formula, system, theory, remark, isotropic elastic dipole in charge state 0 (positive for lattice expansion) [eV]
zinc blende boron arsenide, "Heᵢ, most stable configuration on the diffusion path", r2SCAN, not checked against measurements, 4.3
zinc blende indium phosphide, "Y_In, most stable geometry for each charge state", r2SCAN, -, 4.8
cubic zinc telluride, "Ti_Zn, most stable geometry for each charge state", DD-r²SCAN, not checked against measurements, 3.6